Calculated properties

compound & space group & system & method & remark & result \\
\hline
corundum (Al$_{2}$O$_{3}$) & - & iron at an interstitial site, total magnetic moment 2 μB for q = +2 and 3 μB for q = +1, metastable configuration at q = +2 & r²SCAN & a lower electronic state was found; such values missed their lab check & relaxation energy (charge +2, from the geometry of charge +1) 1.39 eV; Huang Rhys factor (charge +2, from the geometry of charge +1) 17; effective phonon energy (charge +2, along the +2/+1 configuration coordinate) 74 meV; relaxation energy (charge +1, from the geometry of charge +2) 1.43 eV; Huang Rhys factor (charge +1, from the geometry of charge +2) 18; effective phonon energy (charge +1, along the +2/+1 configuration coordinate) 74 meV \\
a-InGaZnO$_{4}$ & - & reaction Ga-O + H2O → Ga-OH + H-O of one molecule with one Ga-O bond, at a representative 1.84 Å Ga–O bond, with the attacked Ga coordinated by 4 O, and the leaving O by 2 Ga and 1 Zn at 118° and 122° to that bond & transition-state theory on r²SCAN+rVV10 & not checked against measurements; a learned potential made the glass; other bonds change too; includes the molecule's move from another atom, where it may react more easily; the attacked bond doesn't fully break; no tunnelling or back reaction & log10 of the prefactor in s⁻¹ (including the zero-point term, 25 °C) 14.6; log10 of the prefactor in s⁻¹ (including the zero-point term, 400 °C) 13.7; log10 of the prefactor in s⁻¹ (including the zero-point term, 900 °C) 13.5 \\
Sn_Si near the Si$_{4}$O$_{5}$N$_{2}$/Si(001) interface & - & 1.2 Å into the amorphous Si4O5N2 from interface 2, at a site bonded to 1 N + 3 O, Fermi level at the VBM of Si, against grey Sn and Si & HISS & one site in one model; a hybrid's energy for a metal is a doubtful reference; not checked against measurements & formation energy (charge -1) 7.12 eV \\
bare (111) surface of cubic bixbyite Y$_{2}$O$_{3}$ & - & F atom (in F5Mo; bonded to Mo; F-Mo 1.84 Å; one of 3 alike) of reacted MoF6 (split into F5Mo (on O and Y) and F (on Y)), areal coverage of 0.52 per square nanometer & r²SCAN on r²SCAN+rVV10 geometries & other products may be lower; less sure, as electrons probably drifted into a level that the hole pulls down & Bader charge of F (with the core hole, counting its charge) 0.04 e; adsorbate's gain of Bader electrons with the core hole (which overstates the charge transfer) 0.45 \\
monoclinic HfO$_{2}$ & P2$_{1}$/c & silicon–silicon defect pair ($\mathrm{Si_{Hf}}$–$\mathrm{Si_{Hf}}$), total magnetic moment 0 μB for q = 0 and 1 μB for q = -1 & DD-r²SCAN & one charge is never the lowest (negative U); one vibration describes it poorly; other motions may carry the capture; the host also self-traps holes; from an extrapolated curve; such barriers missed their lab check, and real ones can be far lower & Marcus capture barrier (hole capture at charge -1) 0.58 eV \\
hydroxylated monoclinic ZrO$_{2}$(001) surface (7.5 bridging OH/nm²) & - & C atom (in C9H17N2Zr; bonded to 3 H and N; C-N 1.47 Å; one of 2 alike) of the adsorbed product of the step O-H* + ZrCp(NMe2)3 → O-Zr(C5H5)(NMe2)2* + HNMe2, areal coverage of 0.93 per square nanometer & r²SCAN ΔSCF on r²SCAN+rVV10 geometries & not checked against measurements; the product may have lower forms & core-level C 1s binding-energy shift (relative to C bonded to 3 H and N in gaseous ZrCp(NMe2)3) -0.42 eV; initial-state part of the C 1s shift (relative to C bonded to 3 H and N in gaseous ZrCp(NMe2)3) 0.68 eV; final-state (screening) part of the C 1s shift (relative to C bonded to 3 H and N in gaseous ZrCp(NMe2)3) -1.10 eV \\
a-InZnO (In:Zn = 1:5) & - & O atom (neighbours Zn at 1.98 Å (which has 4 O), Zn at 2.05 Å (4 O), Zn at 2.05 Å (4 O), In at 2.22 Å (5 O); 2.46 Å from the defect) at an O vacancy (charge +2; the missing O was bonded to 1 In and 3 Zn; nearest metals Zn at 2.2 Å, In at 2.3 Å, Zn at 2.3 Å, Zn at 2.5 Å and Zn at 3.3 Å), 1 eV smearing, energy calibration from the experimental ZnO peak position & r²SCAN with half a core hole & not checked against measurements; a learned potential made the glass & peak cross-section of the O K-edge absorption (the only peak) 1.37 Mb \\
B-Nb$_{2}$O$_{5}$ & C2/c & bromine replacing oxygen, 4e position, CN = 2 (Nb), average neighbour distance 1.93 Å & r²SCAN & - & distance from the Br atom to its nearest neighbour, O (charge +7) 1.72 Å; displacement of the Br atom from the lattice site (charge +7) 2.01 Å; distance from the Br atom to its nearest neighbour, Nb (charge +1) 2.52 Å; displacement of the Br atom from the lattice site (charge +1) 0.53 Å; distance from the Br atom to its nearest neighbour, Nb (charge 0) 2.51 Å; displacement of the Br atom from the lattice site (charge 0) 0.59 Å \\
threefold-coordinated Ge atom bonded to two Ge and one O, close to the Al$_{2}$O$_{3}$/Ge(001) interface & - & 0.9 Å into the Ge from interface 1, the upper (001) face of Ge against Al2O3, total charge 0, reaction: Ge• + HF → Ge-F + H & RPBE & one path at one site in one model; a carrier stays in the bands, so the reacting atoms have another charge; not checked against measurements & reaction energy from separated reactants to separated products 1.46 eV \\
amorphous Ga2O3 & - & O atom (bonded to 3 Ga; 2.39 Å from the defect) at an O vacancy with one H 2.5 Å away (charge -1; as H on metal; the missing O was bonded to 3 Ga; the metals nearest to the vacant site are Ga at 1.1 Å, Ga at 1.6 Å, Ga at 2.5 Å, Ga at 3.1 Å and Ga at 3.4 Å) & LAK on r²SCAN geometries & such values missed their lab check; a learned potential made the glass; metals trap two of the electrons & quadrupole coupling C_Q of ¹⁷O 6.32 MHz \\
gaseous Cu(nacnac)(CO) & - & name: carbonyl(N,N'-dimethyl-2,4-pentanediiminato)copper & binary-encounter-Bethe (BEB) theory on G0W0 levels//ωB97X-D3(BJ) & not checked against measurements & total electron-impact ionization cross section at 8 eV 0.303 Å²; total electron-impact ionization cross section at 10 eV 1.12 Å²; total electron-impact ionization cross section at 12 eV 2.25 Å²; total electron-impact ionization cross section at 15 eV 4.68 Å²; total electron-impact ionization cross section at 20 eV 10.6 Å²; total electron-impact ionization cross section at 30 eV 19.6 Å² \\
vanadium aluminum carbide (V$_{2}$AlC) & P6$_{3}$/mmc & interstitial osmium diffusion & PBEsol on r²SCAN geometries & not checked against measurements & migration barrier (within the (001) plane) 0.63 eV; upper bound on the migration barrier (in all three dimensions) 5.92 eV; solution energy at the highest saddle (against bulk Os) 4.16 eV \\
amorphous In-Ga oxide (In:Ga = 2:1) & - & O atom (bonded to 2 In and 1 Ga; 2.71 Å from the defect) at an O vacancy holding one H (charge -1; as H on metal; the missing O was bonded to 4 In; nearest metals In at 2.1 Å, In at 2.2 Å, In at 2.3 Å, In at 2.4 Å and Ga at 2.7 Å) & r²SCAN & such values missed their lab check; a learned potential made the glass; it may ionize in a larger cell; metals trap two of the electrons, and in HSE06 such forms are almost never as stable as charge +1 & quadrupole coupling C_Q of ¹⁷O 5.79 MHz; field-gradient asymmetry η 0.64 \\
TiN & Fm-3m & Os migration by the vacancy mechanism, on Ti's site, paired with a vacancy of Ti & r²SCAN & not checked against measurements & solute-vacancy binding energy (positive if they attract) 0.33 eV \\
gas-phase ligand exchange between SiHCl$_{2}$CH$_{3}$ and Al(CH$_{3}$)$_{3}$ to form SiCl$_{2}$(CH$_{3}$)$_{2}$ and AlH(CH$_{3}$)$_{2}$ & - & - & ωB97M-V//ωB97X-D3(BJ) & not checked against measurements & activation enthalpy at 298 K (from separated reactants, singlet path) 81.9 kJ/mol \\
diamond (C) & - & native carbon interstitial, charge -2, Cs symmetry, local vibrational mode: the highest of 3 found about its light atoms, mainly a stretch of C-C & r²SCAN & the structure may be metastable in r2SCAN & harmonic wavenumber 1892 cm-1; harmonic wavenumber (¹³C in place of ¹²C at the defect's C) 1873 cm-1; harmonic wavenumber (¹³C in place of ¹²C at a C 1.33 Å from the defect's C) 1846 cm-1 \\
amorphous SiO$_{2}$ with an OH coverage of 4.1 nm⁻² & - & etch step (*O)2SiF2 + HF(g) + NH3(g) → (*O)SiF3 + *OH + NH3(g) (HF breaking the Si-O back bond, with NH3 as the proton's relay), initial bond lengths at one Si site: Si–F 1.58 and 1.58 Å, Si–O 1.59 and 1.61 Å, cell area 1.45 nm² & ωB97M-V//r²SCAN+rVV10 & not checked against measurements; one patch of a glass that a learned potential made; one site of one small amorphous model; the product is barely a minimum; the reference surface relaxed to a lower form; the surface is metastable, as it has a lower form & reaction energy (from the separated reactants to the adsorbed products, before desorption) -1.03 eV \\
clean GaN(10$\bar{1}$0) surface & - & O atom (in HO2; bonded to O, and to Ga of the surface) of reacted H2O2 (split into HO2 (on Ga) and H (on N)), areal coverage of 1.01 per square nanometer & r²SCAN ΔSCF on r²SCAN+rVV10 geometries & its lab check passed, but had no case like this; other products may be lower; less sure, as electrons probably drifted into a level that the hole pulls down & core-level O 1s binding energy (from the vacuum level of the adsorbate-free surface, calibrated to one measured line) 536.67 eV \\
zinc-blende InP & F-43m & C on P's site next to P on In's site, charge 0, spin 1/2, about Cs symmetry, nucleus: P with 3 In at 2.56 to 2.58 Å and 1 P at 2.60 Å, with the most spin & PBEsol on HSE06 geometries & - & net spin on the atom (in its Voronoi cell) 0.195 electrons \\
Ru(10$\bar{1}$0) + 2.2 Br/nm² (adsorbed on the bare surface) & - & in-plane supercell area: 0.92 nm2 & r²SCAN+rVV10 & its electronic state is in doubt; r2SCAN+rVV10's magnetism here may be an artefact; this method missed its lab check on level shifts & work function 5.07 eV; change in work function from the unmodified surface 0.21 eV \\
amorphous In-Ga-Zn oxide (In:Ga:Zn = 2:3:1) & - & Ga atom (bonded to 4 O; 3.88 Å from the defect) at an O vacancy with one H 2.6 Å away (charge -1; as H on metal; the missing O was bonded to 3 In; the metals nearest to the vacant site are In at 1.5 Å, In at 2.0 Å, In at 2.3 Å, Ga at 3.1 Å and Zn at 3.2 Å) & HSE06 on r²SCAN geometries & such values missed their lab check; a learned potential made the glass; metals trap two of the electrons, and in HSE06 such forms are almost never as stable as charge +1 & quadrupole coupling C_Q of ⁷¹Ga 16.9 MHz \\
hydrogen-terminated silicon (111) surface (one H per topmost atom) after replacing 7.8 hydrogen atoms per square nanometer with iodine & - & recoil ejection of SiI from the surface, center-of-mass impulse on SiI along the outward normal, with its Si atom 2.45 Å below the highest atom and 3 Si-Si bonds to the substrate, cell area 1.15 nm², T = 0 K & RPBE on r²SCAN geometries & the same calculation in r2SCAN missed its lab check on differences between elements' cohesive energies & frozen-atom removal energy (to take neutral SiI far away with every atom frozen) 4.33 eV \\
amorphous In-Ga-Zn oxide (In:Ga:Zn = 4:1:1) & - & O atom (bonded to 2 In and 1 Ga; to 3 In and 1 Ga without the defect; 2.47 Å from the defect) at an O vacancy holding one H (charge -1; as H on metal; the missing O was bonded to 1 In and 2 Ga; nearest metals Ga at 1.6 Å, In at 1.7 Å, Ga at 2.1 Å, In at 3.5 Å and In at 3.6 Å) & LAK on r²SCAN geometries & such values missed their lab check; a learned potential made the glass; it may ionize in a larger cell; metals trap two of the electrons, and in HSE06 such forms are almost never as stable as charge +1 & quadrupole coupling C_Q of ¹⁷O 3.51 MHz \\
4H-SiC & P63mc & S on C's site next to vanadium (V, which isn't a vacancy) on Si's site, 4H polytype, charge +2, spin 1/2, on the quasi-cubic site of C and the quasi-cubic site of Si, about Cs symmetry, nucleus: V with 4 C at 1.88 to 2.33 Å, 1 S at 2.38 Å and 1 Si at 2.61 Å, part of the defect and with the most spin & PBEsol on HSE06 geometries & not checked against measurements & quadrupole coupling eQVzz/h of ⁵¹V 6.25 MHz \\